Simulation summary

formula	system	theory	remark	d(O–Ti), shortest bond of the O atom [angstrom]	Bader charge on O [e]
TiN(001)/m-HfO$_{2}$(010)/TiN(001) stack with an interstitial O	2.3 Å inside the electrode from interface 1, 9.4×10¹³ per cm²	r²SCAN	one site in one model; the defect moves or rebonds away from this site	2.09	-1.40